Computed values

1. short-circuited RhAl(001)/wz-Al0.67Sc0.33N(0001)/RhAl(001) heterostructure with each electrode terminated by its Rh plane, 8 cation planes thick, ordered alloy with zigzag chains of the rarer cation, CsCl-type RhAl strained to fit the film, abrupt single-domain model, at the interface that the polarization points away from: r2SCAN+rVV10 (remark: not checked against measurements; the electrode is strained by up to 5.3%) number of contacts per unit area between film Al and electrode Rh atoms 13.3 per nm², shortest distance from a film aluminum atom to an electrode rhodium atom 2.71 Å, mean contact distance between the film's aluminum and the electrode's rhodium atoms 2.96 Å
2. short-circuited Rh(111)/wurtzite AlN(0001)/Rh(111) capacitor, 8 cation planes thick, fcc Rh strained to fit the film, abrupt single-domain model, at the interface that the polarization points toward: r2SCAN+rVV10 (remark: not checked against measurements) number of contacts per unit area between film Al and electrode Rh atoms 28.0 per nm², shortest distance from a film aluminum atom to an electrode rhodium atom 2.49 Å, mean contact distance between the film's aluminum and the electrode's rhodium atoms 2.79 Å
3. short-circuited Rh(111)/wurtzite Al0.67Sc0.33N(0001)/Rh(111) capacitor, 8 cation planes thick, ordered alloy with zigzag chains of the rarer cation, fcc Rh strained to fit the film, abrupt single-domain model, at the interface that the polarization points toward: r2SCAN+rVV10 (remark: not checked against measurements) number of contacts per unit area between film Al and electrode Rh atoms 15.7 per nm², shortest distance from a film aluminum atom to an electrode rhodium atom 2.52 Å, mean contact distance between the film's aluminum and the electrode's rhodium atoms 2.75 Å, number of contacts per unit area between film Sc and electrode Rh atoms 14.5 per nm², shortest distance from a film scandium atom to an electrode rhodium atom 2.63 Å, mean contact distance between the film's scandium and the electrode's rhodium atoms 3.10 Å